crystal & system & theory & remark & O 1s binding energy shift without final-state effects, relative to the O average in the defect-free film [eV] & initial-state contribution to the O 1s binding energy shift, referenced to the same atom with no defect present [eV] \\
\hline
non-crystalline InGaZnO$_4$ formed by cooling at 3 kelvin per picosecond & O atom (neighbours Ga at 1.87 Å (which has 4 O), Zn at 2.09 Å (4 O), In at 2.15 Å (5 O), In at 2.27 Å (6 O); 2.25 Å from the defect) at an O vacancy (charge +2; the missing O was bonded to 2 In, 1 Ga and 1 Zn; nearest metals In at 2.0 Å, Zn at 2.1 Å, Ga at 2.3 Å, In at 2.8 Å and In at 2.8 Å) & DFT-r2SCAN & not checked against measurements; a learned potential made the glass; includes a lasting rearrangement of the glass; without the cell's charged background, about 0.2 eV higher per unit of positive charge; with the core hole its sign may differ & 0.17 & 0.67 \\